Relaxed structures from a DFT study of interstitial H near the interface of SiO2 on the polar faces of Al0.25Ga0.75N

They can include metastable forms and reference structures, such as a clean host or a free molecule. Learned potentials proposed many of the starting structures, and made any amorphous part.

A periodic cell (Al20Ga59H7N75O73Si33, charge +1), relaxed in r2SCAN:
267
Lattice="11.4786 0 0 -0.4415 11.4701 0 0.8757 -0.6175 24.9292" pbc="T T T"
N 2.299 8.825 0.45
N 8.492 7.161 0.487
N 4.624 11.051 0.584
N 9.403 4.143 0.688
N 6.24 4.881 0.749
N 3.295 5.704 0.723
N 0.159 6.432 0.705
N 5.42 7.919 0.686
N 1.034 3.384 0.849
N 10.753 9.551 0.849
N 7.782 10.312 0.844
N 1.88 0.404 0.87
N 10.373 1.123 0.93
N 7.225 1.892 0.87
N 4.134 2.686 0.954
Ga 8.03 5.393 1.249
Ga 10.289 7.696 1.219
Ga 4.096 9.289 1.206
Ga 6.791 0.072 1.344
Ga 3.747 0.837 1.298
Ga 11.154 4.687 1.335
Ga 1.92 7.018 1.258
Ga 7.219 8.502 1.299
Al 1.052 10.055 1.273
Ga 9.013 2.38 1.403
Ga 2.786 3.963 1.425
Al 5.02 6.162 1.374
Al 9.482 10.847 1.427
Al 0.592 1.647 1.451
Ga 5.911 3.159 1.499
N 8.038 5.441 3.246
N 10.274 7.708 3.207
N 4.113 9.219 3.221
N 1.102 9.975 3.205
N 6.775 0.081 3.304
N 3.731 0.849 3.284
N 0.628 1.641 3.32
N 11.173 4.681 3.288
N 5.011 6.211 3.28
N 1.976 7.002 3.254
N 7.164 8.477 3.258
N 9.442 10.792 3.307
N 8.977 2.398 3.353
N 5.913 3.198 3.416
N 2.811 3.988 3.364
Ga 10.77 9.489 3.827
Ga 1.954 0.332 3.856
Ga 10.328 1.12 3.924
Ga 4.126 2.648 3.939
Ga 1.035 3.43 3.946
Ga 9.395 4.203 3.921
Al 6.323 4.969 3.917
Al 3.268 5.739 3.902
Ga 0.168 6.473 3.862
Ga 8.516 7.213 3.886
Al 5.429 7.98 3.86
Al 2.393 8.746 3.858
Ga 7.66 10.267 3.908
Ga 4.576 11.014 3.912
Ga 7.213 1.866 3.965
N 1.94 0.332 5.821
N 6.332 4.97 5.82
N 3.241 5.751 5.812
N 0.193 6.448 5.85
N 5.422 8.022 5.782
N 2.411 8.729 5.801
N 10.751 9.5 5.795
N 10.329 1.11 5.869
N 7.198 1.834 5.908
N 4.12 2.647 5.889
N 1.002 3.438 5.886
N 9.449 4.211 5.876
N 8.53 7.241 5.851
N 7.626 10.308 5.878
N 4.599 11.004 5.894
Ga 1.03 10.002 6.306
Al 1.935 6.97 6.412
Ga 10.309 7.728 6.446
Al 4.154 9.248 6.447
Ga 9.429 10.786 6.435
Al 6.769 0.086 6.484
Ga 3.707 0.847 6.469
Ga 0.623 1.62 6.476
Ga 8.987 2.396 6.455
Ga 5.907 3.184 6.485
Ga 2.788 3.957 6.456
Al 11.189 4.694 6.451
Ga 8.087 5.458 6.512
Ga 5.018 6.242 6.502
Ga 7.185 8.503 6.492
H 2.12 10.522 8.006
N 11.191 4.68 8.342
N 1.944 6.938 8.318
N 6.772 0.108 8.389
N 3.673 0.883 8.447
N 0.653 1.598 8.432
N 8.988 2.387 8.38
N 5.881 3.23 8.445
N 2.822 3.915 8.399
N 10.317 7.788 8.407
N 4.191 9.229 8.378
N 1.238 10.14 8.391
N 9.469 10.78 8.383
N 8.053 5.451 8.472
N 5.073 6.249 8.506
N 7.158 8.486 8.466
Al 4.138 2.683 8.948
Ga 10.317 1.121 8.994
Ga 7.22 1.915 9.03
Ga 1.038 3.418 9.048
Ga 9.428 4.168 9.024
Ga 3.294 5.671 9.049
Ga 0.142 6.461 8.958
Ga 2.449 8.655 8.985
Ga 7.669 10.288 9.01
Al 6.337 4.954 9.136
Ga 8.529 7.239 9.108
Ga 10.695 9.525 9.128
Ga 4.58 11.048 9.055
Al 1.964 0.501 9.165
Al 5.451 8.006 9.158
N 4.105 2.731 10.784
N 10.319 1.128 10.897
N 9.448 4.106 10.935
N 0.172 6.497 10.879
N 2.38 8.671 10.899
N 7.725 10.294 10.927
N 7.268 1.919 10.983
N 1.005 3.319 10.996
N 3.218 5.721 11.035
N 8.566 7.253 11.048
N 4.548 11.027 11.037
N 2.017 0.42 11.064
N 6.336 4.939 11.098
N 10.87 9.603 11.072
N 5.366 8.082 11.152
Al 1.887 6.937 11.267
Ga 6.818 0.114 11.531
Ga 11.206 4.678 11.537
Ga 3.854 1.025 11.587
Al 0.556 1.563 11.609
Al 9.031 2.377 11.573
Ga 5.838 3.092 11.582
Ga 1.223 10.069 11.632
Ga 9.451 10.851 11.584
Ga 2.767 3.889 11.667
Ga 8.179 5.413 11.665
Ga 7.241 8.543 11.695
Al 3.975 9.339 11.681
Ga 4.995 6.215 11.812
Ga 10.354 7.741 11.757
O 5.058 1.954 13.034
O 2.655 9.795 13.117
O 11.714 0.949 13.21
H 2.811 3.763 13.183
O 6.955 -0.069 13.299
O 9.312 2.129 13.263
O 11.411 5.171 13.266
H 10.571 7.917 13.264
O 8.719 5.269 13.373
O 7.54 8.909 13.463
O 4.997 6.02 13.631
O 9.096 11.032 13.74
Si 10.294 1.085 13.989
Si 7.504 10.4 14.057
Si 10.102 5.25 14.198
O 3.264 7.697 14.537
Si 5.199 2.267 14.652
O 6.384 3.403 14.745
Si 3 9.28 14.683
Si 4.127 6.363 14.949
O 4.404 10.028 14.894
O 3.729 2.725 15.143
O 10.165 4.001 15.211
O 2.983 5.237 15.231
O 10.106 6.564 15.176
O 10.616 1.461 15.521
O 5.602 1.006 15.562
O 6.918 10.47 15.573
O 1.151 3.234 15.684
Si 2.683 3.756 15.825
O 1.904 9.529 15.836
O 7.751 5.603 15.863
Si 5.367 10.905 15.862
Si 11.065 2.961 16.026
Si 7.114 4.091 16.041
O 5.014 6.622 16.319
Si 8.944 6.678 16.282
O 8.641 8.277 16.511
O 10.934 9.652 16.642
O 8.123 3.029 16.727
O 5.898 4.3 17.096
Si 0.973 9.383 17.18
Si 9.483 9.398 17.348
O 4.858 10.554 17.343
O 2.969 3.793 17.39
O 10.608 3.085 17.584
Si 5.568 5.791 17.643
O 8.632 10.757 17.616
O 9.453 6.179 17.736
O 1.073 7.92 17.913
Si 9.046 2.982 18.073
O 1.442 10.524 18.252
O 6.903 6.299 18.462
O 4.374 5.653 18.712
Si 3.127 4.613 18.753
O 9.883 8.915 18.847
Si 5.367 -0.468 18.901
Si 8.474 0.042 18.946
O 8.859 1.599 18.862
Si 8.406 5.792 18.915
O 1.818 5.532 18.991
O 6.9 -0.091 19.137
O 4.492 0.887 19.114
O 8.545 4.178 19.061
Si 1.372 7.059 19.284
Si 1.69 -0.371 19.774
O 3.411 3.434 19.807
O 4.449 9.718 19.788
O 2.102 1.182 19.962
O 2.589 7.815 20.029
Si 3.589 1.853 20.076
Si 9.953 9.844 20.187
O 11.196 10.867 20.197
O 8.879 6.51 20.278
O 11.557 6.886 20.266
O 8.66 10.794 20.259
Si 3.268 9.107 20.723
O 2.157 10.278 20.83
Si 10.168 7.126 21.05
O 10.028 8.719 21.326
O 4.337 1.886 21.505
O 5.795 -0.264 22.072
O 3.648 8.659 22.246
Si 5.252 1.149 22.589
O 10.095 6.446 22.553
O 5.351 4.168 23.236
O 1.556 7.301 23.243
O 6.151 8.626 23.159
O 11.482 4.264 23.285
O 2.754 4.685 23.347
O 6.45 1.921 23.374
O 10.196 1.901 23.385
O 8.783 4.097 23.388
O 7.395 6.238 23.395
O 1.553 0.87 23.501
O 4.678 6.595 23.54
Si 2.701 8.369 23.548
Ga 6.024 10.365 23.511
O 8.21 -0.573 23.566
O 8.733 8.313 23.575
O 10.346 10.332 23.628
O 4.139 0.632 23.736
Ga 7.021 3.702 23.722
Ga 1.192 5.56 23.672
Si 8.954 6.725 23.671
O 2 9.848 23.685
Si 10.211 3.448 23.795
Si 4.205 5.06 23.846
Si 6.149 7.223 23.834
Ga 11.285 0.58 23.872
Si 2.721 -0.067 24.033
Si 8.868 9.842 23.997
H 8.063 1.248 24.773
H 1.941 2.758 24.752
H 11.574 9.03 24.756
H 5.105 2.114 24.869

A periodic cell (Al20Ga59H7N75O73Si33, charge +1), relaxed in r2SCAN:
267
Lattice="11.4786 0 0 -0.4415 11.4701 0 0.8757 -0.6175 24.9292" pbc="T T T"
N 2.289 8.822 0.446
N 8.487 7.157 0.485
N 4.617 11.047 0.586
N 9.395 4.139 0.686
N 6.235 4.874 0.744
N 3.286 5.698 0.716
N 0.15 6.43 0.701
N 5.414 7.915 0.685
N 1.026 3.38 0.849
N 10.743 9.549 0.844
N 7.777 10.311 0.843
N 1.873 0.404 0.867
N 10.367 1.117 0.932
N 7.219 1.886 0.871
N 4.127 2.681 0.955
Ga 8.024 5.39 1.246
Ga 10.284 7.697 1.224
Ga 4.086 9.283 1.202
Ga 6.785 0.067 1.344
Ga 3.738 0.833 1.3
Ga 11.146 4.684 1.333
Ga 1.911 7.013 1.252
Ga 7.217 8.5 1.292
Al 1.04 10.055 1.267
Ga 9.007 2.376 1.404
Ga 2.778 3.959 1.422
Al 5.012 6.153 1.363
Al 9.477 10.841 1.435
Al 0.586 1.643 1.455
Ga 5.904 3.153 1.496
N 8.032 5.439 3.242
N 1.965 6.997 3.245
N 10.271 7.713 3.212
N 7.162 8.475 3.248
N 4.1 9.211 3.223
N 1.09 9.979 3.192
N 6.769 0.075 3.307
N 3.722 0.844 3.288
N 0.621 1.635 3.324
N 11.165 4.679 3.285
N 5.003 6.198 3.267
N 9.436 10.786 3.314
N 8.969 2.394 3.355
N 5.906 3.191 3.415
N 2.803 3.985 3.362
Al 5.431 7.964 3.83
Al 2.362 8.746 3.847
Ga 1.944 0.321 3.868
Ga 10.321 1.114 3.927
Ga 4.117 2.645 3.939
Ga 1.025 3.427 3.942
Ga 9.388 4.201 3.918
Al 6.318 4.963 3.911
Al 3.258 5.739 3.895
Ga 0.157 6.472 3.863
Ga 8.513 7.212 3.885
Ga 10.775 9.494 3.856
Ga 7.656 10.262 3.912
Ga 4.567 11.009 3.902
Ga 7.206 1.861 3.964
N 5.43 7.993 5.742
N 1.939 0.342 5.826
N 6.33 4.96 5.815
N 3.231 5.755 5.807
N 0.18 6.448 5.848
N 8.525 7.243 5.849
N 2.372 8.726 5.778
N 10.771 9.515 5.814
N 10.319 1.108 5.87
N 7.187 1.826 5.913
N 4.114 2.644 5.891
N 0.991 3.442 5.88
N 9.441 4.21 5.874
N 7.614 10.305 5.887
N 4.586 10.976 5.901
Al 4.115 9.188 6.316
Ga 8.983 2.395 6.448
Ga 2.775 3.96 6.445
Al 11.181 4.698 6.448
Al 1.917 6.977 6.406
Ga 1.049 10.038 6.443
Ga 9.426 10.779 6.45
Al 6.753 0.079 6.476
Ga 3.699 0.835 6.463
Ga 0.615 1.623 6.473
Ga 5.898 3.18 6.482
Ga 8.083 5.46 6.511
Ga 5.015 6.227 6.487
Ga 10.305 7.744 6.454
Ga 7.175 8.497 6.487
H 4.804 9.877 8.239
N 11.192 4.689 8.339
N 1.944 6.997 8.316
N 4.2 9.05 8.264
N 6.747 0.116 8.404
N 3.651 0.952 8.439
N 0.653 1.592 8.426
N 8.995 2.398 8.376
N 2.796 3.955 8.39
N 10.289 7.789 8.409
N 1.08 10.128 8.423
N 9.434 10.776 8.396
N 5.871 3.225 8.45
N 8.045 5.453 8.472
N 5.073 6.209 8.496
N 7.133 8.485 8.469
Ga 0.131 6.483 8.944
Ga 2.357 8.79 8.922
Ga 10.317 1.11 8.984
Ga 7.25 1.957 9.036
Al 4.101 2.753 8.954
Ga 1.026 3.409 9.042
Ga 9.434 4.185 9.02
Ga 3.271 5.71 9.032
Ga 7.668 10.277 9.031
Al 1.951 0.399 9.082
Al 6.339 4.943 9.137
Ga 8.535 7.247 9.107
Ga 10.784 9.554 9.086
Al 5.472 7.918 9.18
Ga 5.049 0.008 9.252
N 4.098 2.747 10.791
N 2.386 8.719 10.845
N 10.31 1.135 10.888
N 9.446 4.121 10.931
N 0.171 6.515 10.87
N 7.707 10.309 10.946
N 2.015 0.422 11.036
N 7.265 1.938 10.992
N 0.999 3.329 10.989
N 3.211 5.747 11.022
N 6.328 4.948 11.1
N 8.549 7.263 11.051
N 5.355 8.093 11.147
N 10.85 9.6 11.088
N 4.545 11.084 11.099
Al 1.889 6.983 11.202
Ga 11.208 4.698 11.528
Ga 6.849 0.143 11.587
Al 0.553 1.563 11.583
Al 9.042 2.392 11.575
Ga 5.828 3.109 11.59
Ga 1.197 10.079 11.61
Ga 9.457 10.849 11.568
Ga 3.792 1.074 11.662
Ga 2.747 3.924 11.661
Ga 8.175 5.425 11.667
Ga 7.235 8.552 11.708
Al 3.956 9.353 11.67
Ga 4.982 6.22 11.818
Ga 10.346 7.758 11.755
O 5.032 1.956 13.047
O 2.669 9.777 13.105
O 11.715 0.953 13.192
H 2.812 3.787 13.177
O 6.968 -0.029 13.347
O 9.313 2.127 13.262
O 11.396 5.16 13.265
H 10.541 7.876 13.27
O 8.701 5.257 13.376
O 7.512 8.927 13.476
O 4.993 6.021 13.634
O 9.098 11.033 13.765
Si 10.301 1.083 13.985
Si 7.51 10.414 14.086
Si 10.088 5.244 14.195
O 3.27 7.699 14.556
Si 5.185 2.269 14.67
O 6.37 3.403 14.749
Si 3.004 9.281 14.681
O 4.401 10.042 14.89
Si 4.129 6.365 14.957
O 3.712 2.723 15.147
O 10.15 3.999 15.214
O 2.985 5.239 15.239
O 10.096 6.558 15.175
O 10.628 1.462 15.515
O 5.591 1.012 15.581
O 6.91 10.471 15.597
O 1.142 3.249 15.689
Si 2.675 3.761 15.833
O 1.902 9.537 15.828
O 7.743 5.601 15.868
Si 5.358 10.908 15.873
Si 11.058 2.964 16.027
Si 7.108 4.088 16.046
O 5.018 6.619 16.325
Si 8.939 6.675 16.284
O 8.639 8.276 16.511
O 10.933 9.649 16.64
O 8.115 3.023 16.728
O 5.893 4.296 17.103
Si 0.975 9.384 17.174
Si 9.484 9.395 17.348
O 4.837 10.549 17.348
O 2.967 3.79 17.397
O 10.6 3.081 17.585
Si 5.566 5.787 17.65
O 8.637 10.757 17.616
O 9.449 6.177 17.738
O 1.077 7.921 17.909
Si 9.04 2.978 18.075
O 1.441 10.525 18.249
O 6.9 6.297 18.468
O 4.371 5.652 18.717
Si 3.124 4.613 18.758
O 9.881 8.911 18.847
Si 8.471 0.038 18.944
O 8.852 1.595 18.864
Si 8.404 5.789 18.918
Si 4.918 11 18.904
O 1.814 5.533 18.99
O 6.896 -0.098 19.127
O 4.49 0.888 19.119
O 8.539 4.175 19.061
Si 1.369 7.06 19.282
Si 1.685 -0.372 19.771
O 3.405 3.434 19.814
O 4.445 9.717 19.794
O 2.097 1.18 19.961
O 2.586 7.814 20.029
Si 3.583 1.853 20.079
Si 9.949 9.842 20.186
O 11.19 10.867 20.19
O 8.878 6.507 20.281
O 11.555 6.888 20.263
O 8.653 10.788 20.258
Si 3.262 9.106 20.725
O 2.149 10.276 20.828
Si 10.167 7.125 21.05
O 10.026 8.718 21.325
O 4.331 1.885 21.509
O 5.791 -0.266 22.07
O 3.641 8.659 22.249
Si 5.246 1.145 22.59
O 10.094 6.445 22.553
O 5.345 4.163 23.231
O 1.548 7.299 23.239
O 6.146 8.623 23.157
O 11.476 4.258 23.283
O 2.746 4.685 23.339
O 6.444 1.916 23.376
O 10.189 1.896 23.386
O 8.777 4.092 23.383
O 7.392 6.236 23.394
O 1.547 0.87 23.498
O 4.674 6.591 23.536
Si 2.691 8.367 23.547
Ga 6.018 10.362 23.51
O 8.203 -0.575 23.567
O 8.728 8.312 23.575
O 10.34 10.332 23.62
O 4.134 0.627 23.736
Ga 7.016 3.697 23.719
Ga 1.183 5.558 23.668
Si 8.951 6.723 23.67
O 1.99 9.847 23.685
Si 10.204 3.443 23.793
Si 4.198 5.056 23.839
Si 6.144 7.219 23.831
Ga 11.28 0.577 23.873
Si 2.714 -0.069 24.032
Si 8.864 9.842 23.995
H 8.058 1.241 24.774
H 1.931 2.75 24.752
H 11.558 9.027 24.752
H 5.098 2.107 24.87

A periodic cell (Al20Ga59H7N75O73Si33, charge -1), relaxed in r2SCAN:
267
Lattice="11.4786 0 0 -0.4415 11.4701 0 0.8757 -0.6175 24.9292" pbc="T T T"
N 2.289 8.829 0.43
N 8.488 7.165 0.479
N 4.617 11.052 0.568
N 9.397 4.144 0.672
N 6.236 4.883 0.731
N 3.288 5.706 0.703
N 0.153 6.433 0.69
N 5.416 7.92 0.67
N 1.868 0.405 0.848
N 1.025 3.384 0.833
N 10.743 9.554 0.829
N 7.777 10.315 0.822
N 10.366 1.123 0.913
N 7.221 1.892 0.851
N 4.126 2.689 0.938
Ga 10.286 7.7 1.226
Ga 4.087 9.289 1.206
Ga 6.786 0.075 1.342
Ga 3.736 0.839 1.297
Ga 11.147 4.688 1.338
Ga 8.026 5.394 1.251
Ga 1.913 7.02 1.26
Ga 7.215 8.506 1.298
Al 1.041 10.056 1.273
Al 0.585 1.647 1.45
Ga 9.007 2.381 1.405
Ga 2.776 3.966 1.419
Al 5.013 6.161 1.366
Al 9.475 10.847 1.428
Ga 5.906 3.158 1.489
N 8.03 5.438 3.232
N 1.965 7.004 3.237
N 10.267 7.707 3.196
N 7.156 8.477 3.24
N 4.1 9.216 3.197
N 1.09 9.974 3.18
N 6.768 0.081 3.284
N 3.72 0.849 3.262
N 0.618 1.638 3.306
N 8.969 2.394 3.344
N 2.797 3.994 3.345
N 11.164 4.68 3.278
N 5 6.206 3.261
N 9.431 10.792 3.294
N 5.91 3.197 3.394
Ga 10.765 9.492 3.847
Ga 1.942 0.321 3.867
Ga 10.322 1.115 3.937
Ga 4.117 2.653 3.928
Ga 9.387 4.199 3.928
Al 6.314 4.966 3.917
Al 3.254 5.743 3.906
Ga 0.16 6.472 3.876
Ga 8.508 7.213 3.888
Al 5.42 7.977 3.85
Al 2.374 8.752 3.868
Ga 7.65 10.268 3.917
Ga 4.565 11.014 3.907
Ga 7.203 1.862 3.971
Ga 1.026 3.423 3.952
N 5.417 8.011 5.749
N 1.934 0.328 5.797
N 6.323 4.965 5.807
N 3.225 5.758 5.805
N 0.185 6.441 5.846
N 8.514 7.233 5.835
N 2.396 8.73 5.778
N 10.743 9.497 5.779
N 10.32 1.103 5.865
N 7.184 1.825 5.903
N 4.114 2.662 5.85
N 0.992 3.428 5.878
N 9.439 4.202 5.87
N 7.605 10.304 5.868
N 4.587 10.998 5.857
Al 1.926 6.991 6.438
Al 4.138 9.237 6.431
Ga 1.031 10.013 6.421
Ga 9.415 10.772 6.45
Al 6.738 0.074 6.503
Ga 3.697 0.852 6.453
Ga 0.628 1.597 6.5
Ga 8.978 2.382 6.467
Ga 5.891 3.18 6.49
Ga 2.78 3.957 6.457
Al 11.184 4.683 6.46
Ga 8.075 5.452 6.518
Ga 5.007 6.242 6.502
Ga 10.294 7.73 6.451
Ga 7.167 8.497 6.494
N 11.187 4.65 8.34
N 1.93 6.987 8.335
N 4.213 9.169 8.307
N 0.967 10.051 8.339
N 6.71 0.089 8.393
N 3.689 0.974 8.361
N 0.686 1.529 8.438
N 8.979 2.366 8.383
N 5.875 3.229 8.441
N 2.81 3.936 8.39
N 10.259 7.74 8.393
N 9.401 10.765 8.383
N 8.037 5.43 8.469
N 5.065 6.228 8.494
N 7.139 8.467 8.457
Al 4.119 2.694 8.935
Ga 0.129 6.459 8.933
Ga 10.333 1.088 8.979
Ga 7.194 1.881 9.025
Ga 1.043 3.358 9.035
Ga 9.418 4.15 9.023
Ga 3.263 5.704 9.029
Ga 2.389 8.852 8.959
Ga 10.74 9.518 9.037
Ga 7.617 10.286 9.004
Al 2.06 0.258 9.075
Al 6.324 4.942 9.135
Ga 8.51 7.227 9.104
Al 5.423 7.995 9.134
Ga 4.434 11.009 9.065
H 2.791 10.551 9.659
N 4.088 2.711 10.782
N 10.299 1.123 10.892
N 9.428 4.101 10.939
N 0.138 6.477 10.858
N 2.341 8.642 10.922
N 7.69 10.291 10.927
N 7.259 1.918 10.976
N 0.991 3.318 10.983
N 3.203 5.705 11.023
N 8.53 7.241 11.048
N 10.819 9.572 11.045
N 1.958 0.426 11.07
N 6.316 4.93 11.1
N 5.342 8.076 11.139
N 4.58 11.034 11.09
Al 1.86 6.92 11.205
Ga 3.793 0.978 11.506
Ga 11.195 4.672 11.513
Ga 1.173 10.056 11.527
Ga 9.436 10.827 11.504
Ga 6.806 0.124 11.553
Al 0.541 1.564 11.587
Al 9.013 2.366 11.566
Ga 5.82 3.076 11.578
Ga 2.753 3.875 11.653
Ga 8.16 5.407 11.668
Ga 10.33 7.742 11.725
Ga 7.212 8.543 11.688
Al 3.938 9.341 11.678
Ga 4.971 6.218 11.791
O 5.108 2.013 13.056
O 2.753 9.747 13.149
O 11.708 1.034 13.221
H 2.796 3.764 13.175
H 10.539 7.86 13.239
O 6.998 -0.025 13.328
O 9.277 2.137 13.268
O 11.399 5.14 13.259
O 8.702 5.272 13.39
O 7.534 8.927 13.46
O 4.992 6.056 13.628
O 9.123 11.038 13.772
Si 10.284 1.103 13.978
Si 7.541 10.42 14.053
Si 10.098 5.248 14.188
Si 5.24 2.28 14.66
O 3.282 7.694 14.694
Si 3.053 9.284 14.708
O 6.406 3.431 14.807
Si 4.161 6.356 14.973
O 4.452 10.02 14.975
O 3.762 2.705 15.178
O 10.176 4.021 15.237
O 10.118 6.562 15.181
O 3.024 5.221 15.255
O 10.605 1.475 15.523
O 5.65 1.022 15.581
O 6.977 10.481 15.585
O 1.174 3.23 15.695
Si 2.711 3.74 15.829
O 1.919 9.577 15.836
O 7.782 5.592 15.924
Si 5.434 10.924 15.879
Si 11.083 2.963 16.019
Si 7.152 4.076 16.097
O 5.08 6.57 16.338
Si 8.978 6.676 16.301
O 8.664 8.274 16.541
O 10.94 9.682 16.666
O 8.166 3.008 16.767
O 5.963 4.268 17.191
Si 0.993 9.414 17.168
O 2.99 3.787 17.404
Si 9.493 9.407 17.369
O 4.966 10.589 17.384
O 10.657 3.084 17.595
Si 5.615 5.772 17.677
O 8.625 10.752 17.667
O 9.498 6.191 17.761
O 1.087 7.949 17.912
Si 9.105 2.978 18.099
O 1.463 10.548 18.252
O 6.941 6.297 18.508
O 4.404 5.657 18.734
Si 3.15 4.625 18.751
Si 5.411 -0.434 18.931
O 8.931 1.602 18.91
Si 8.452 5.794 18.936
O 9.904 8.921 18.867
Si 8.502 0.056 18.999
O 1.846 5.558 18.973
O 4.503 0.905 19.117
O 8.606 4.181 19.085
O 6.929 -0.023 19.232
Si 1.397 7.082 19.274
Si 1.712 -0.352 19.771
O 3.417 3.455 19.823
O 4.481 9.742 19.802
O 2.114 1.203 19.962
O 2.616 7.842 20.014
Si 3.601 1.873 20.078
Si 9.987 9.848 20.205
O 11.219 10.883 20.198
O 8.92 6.517 20.299
O 11.595 6.888 20.271
O 8.689 10.788 20.302
Si 3.293 9.127 20.725
O 2.183 10.301 20.824
Si 10.212 7.129 21.066
O 10.09 8.722 21.339
O 4.354 1.899 21.502
O 5.786 -0.268 22.076
O 3.655 8.664 22.245
Si 5.253 1.149 22.59
O 10.122 6.452 22.568
O 6.16 8.623 23.137
O 5.349 4.166 23.221
O 1.559 7.302 23.219
O 11.483 4.262 23.268
O 2.754 4.696 23.321
O 6.455 1.922 23.363
O 10.2 1.906 23.36
O 8.782 4.092 23.361
O 7.405 6.244 23.381
O 8.203 -0.574 23.541
O 1.546 0.871 23.472
O 4.687 6.593 23.517
O 8.742 8.32 23.55
Si 2.695 8.375 23.544
Ga 6.017 10.359 23.518
O 10.336 10.345 23.595
O 4.127 0.643 23.721
Ga 7.021 3.707 23.721
Ga 1.19 5.562 23.67
Si 8.961 6.734 23.671
O 1.993 9.856 23.652
Si 10.209 3.449 23.785
Si 4.205 5.063 23.834
Si 6.154 7.225 23.824
Ga 11.281 0.586 23.869
Si 2.711 -0.064 24.019
Si 8.865 9.849 23.982
H 1.928 2.757 24.737
H 11.562 9.029 24.737
H 8.063 1.247 24.755
H 5.092 2.12 24.854
